HSE06 run on Cu4Sc4Se7S [Imm2], on the lattice of Cu4In4Se7S finished: calculated band gap = 2.19 eV